## Li3AlGa2S6 in C2, sheet, 3 layers
r2SCAN+D3(BJ)-ATM results
CBM depth below vacuum: 4.4 eV

## fergusonite YNbO4 in C2/c, N substituting for O (3-fold site), 6.25% N
optB86b-vdW results
theoretical largest Eg near the Fermi energy: 2.484 eV
theoretical occupied-unoccupied gap: 0.505 eV
experiment: undoped YNbO4 (C2/c): band gap = 4.1 eV

## ordered PbS0.5Se0.5 in P2/m, No. 10
DFT (r2SCAN) results
V/N: 28 A^3/atom

## Li2Ga2AlSn in Cm
DFT (PBEsol) results
V/N: 19 A^3/atom

## D023-ZrGa3 (100), 10.0 Å slab
DFT (PBE) results
work function Φ: 4.0 eV

## wurtzite carborundum (11-20), 10.8 Å layer with hydrogen surface passivation
DFT (PBE) results
ionization energy: 5.1 eV

## ordered Hg0.5Zn0.5Te (11-20) in P3m1, No. 156, 8.9 Å slab
hybrid DFT (HSE06) results
theoretical direct band gap: 2.043 eV

## aluminium nitride (AlN) in F-43m, No. 216, neutral vacant Al site (Va_Al), 54 atoms per supercell
revPBE results
theoretical largest Eg near the Fermi energy: 2.000 eV
theoretical occupied-unoccupied gap: 0.084 eV
experiment: undoped AlN (zincblende, F-43m): band gap = 5.4 eV (298 K)

## Sb2Se2Te in R3m, No. 160, freestanding sheet, 2 layers thick
hybrid DFT (HSE06) results
remark: doubtful
CBM depth below vacuum: 5.2 eV

## ordered RuGe0.25Si0.75 in R3, No. 146, neutral vacant Ru site (Va_Ru) (next to 1 Ge, 6 Ru and 6 Si), 32-atom simulation cell, with respect to the elemental phases
DFT (PBE) results
remark: doubtful: it includes the strain energy of another functional's geometry
formation energy E_f: 1.2 eV

## TiTaWMo (010) in Cmm2, No. 35, 6.8 Å slab
DFT (LDA) results
DOS within ~0.2 eV of EF: 1.219 states/eV per atom

## MoGeSi in I4mm, (110) surface, 6.9 Å film
rev-vdW-DF2 results
work function Φ: 4.5 eV

## ordered Sr0.5Ca0.5S0.5Te0.5 (11-20) in R3m, No. 160, 11.0 Å slab
DFT (PBEsol) results
theoretical direct band gap: 1.587 eV

## Hf2TiSe6 in P-3m1, neutral Ti-on-Hf antisite, 36-atom cell, from the pure elements
PET-OMat-S (machine-learned potential) results
remark: doubtful: it includes the strain energy of another functional's geometry
formation energy E_f: 0.6 eV

## Ni2Cu5 (100) in C2/m, No. 12, 4.0 Å slab
AM05 results
remark: doubtful
DOS within ~0.2 eV of EF: 0.916 states/eV per atom

## Mn2P2As3BrCl2 in Cm, No. 8
rev-vdW-DF2 results
D_calc: 4.203 g/cc
average nearest-neighbour interatomic distance: 2.436 Å
lattice constant a: 6.672 Å
b-axis lattice constant: 11.66 Å
unit-cell parameter c: 5.558 Å
interaxial angle β in the conventional cell: 90.11 °

## SnSb2Te4 in R-3m, No. 166
TPSS results
remark: doubtful: the gap is so narrow that the bands may be crossed or inverted
theoretical direct band gap: 0.131 eV

## ordered Sb2Se1.25S0.25Te1.5 in P1, No. 1
PET-OMAD-S+D3(BJ) (machine-learned potential) results
V/N: 27 A^3/atom

## LiPbOI in C2/m, neutral I interstitial, 24-atom cell, from the pure elements
PET-OMat-S (machine-learned potential) results
formation energy E_f: 0.8 eV

## rock-salt tin monocarbide (001), 9.5 Å slab
DFT (LDA) results
remark: doubtful: it includes the strain energy of another functional's geometry
surface formation energy: 0.9 J m-2

## nickel cobalt sulphide (NiCo2S4) in I41/amd, No. 141, neutral vacant Ni site (Va_Ni), 28-atom simulation cell, with respect to the elemental phases
PET-OMat-S (machine-learned potential) results
formation energy E_f: 1.5 eV

## IrRhZnGe in F-43m, (110) surface, 4.3 Å film
DFT (PBE) results
work function Φ: 4.8 eV

## rhombohedral lithium metaniobate (11-20) in R3c, No. 161, 5.2 Å slab
DFT (PBE) results
CBM depth below vacuum: 2.8 eV
experiment: LiNbO3 (R3c): electron affinity = 1.5 eV

## Al6P2Sb3As in Cm, No. 8
PET-OMAD-S (machine-learned potential) results
shear modulus (VRH average): 32.57 GPa
modulus of elasticity (Hill average): 83.08 GPa
highest Γ-point phonon frequency of the simulation cell: 408.2 1/cm
alloy formation enthalpy from the Cm parent compounds Al3PAs2 and Al3PSb2: 7.091 meV/atom
isotropic Poisson ratio (VRH): 0.276
theoretical Vickers hardness (Hv, empirical model): 4.918 GPa

## Al5InN6 in P31m, No. 157
DFT (PBE) results
polycrystalline transverse sound velocity: 5.125 km/s
elastic Debye temperature θD: 752.7 K

## YSc2AlN4 in P2/m, No. 10, neutral vacant Sc site (Va_Sc) (site 2 of 2), 32 atoms per supercell
DFT (PBEsol) results
remark: doubtful: the moment doesn't fit the electron count, so bands are partly filled on this k-mesh
total spin magnetic moment of the cell: 1.139 μB
max. atomic spin moment ms: 0.141 μB

## ScCl3 in R-3, sheet, 1 layer
PBE+D3(BJ) results
ΔEf: -2.2 eV per atom

## SnPtS2Se2 in Pm, No. 6, freestanding sheet, 2 layers thick
DFT (PBE) results
harmonic mean of the directional hole effective masses: 0.485 m_e

## Y4AgHg2In (11-20) in R-3m, No. 166, 5.2 Å slab
PET-MAD-S 1.6 (machine-learned potential) results
surface formation energy: 1.0 J m-2

## TiNbRu4Al2 in R-3m, No. 166
DFT (PBE) results
remark: doubtful
DOS within ~0.4 eV of EF: 0.467 states/eV per atom

## CuTlSe2 in I-42d, (110) surface, 4.1 Å film
DFT (PBEsol) results
CBM depth below vacuum: 4.6 eV

## Ba5Al5Pb in P-6m2, No. 187
MS2 results
DOS within ~0.4 eV of EF: 0.422 states/eV per atom